## TiMoS3Se (P3m1), neutral Se-on-Mo antisite, 24-atom cell
r2SCAN+D3(BJ) results
mean outward shift of the defect site's first shell of neighbours: 0.103 Å
largest shift of a host atom: 0.135 Å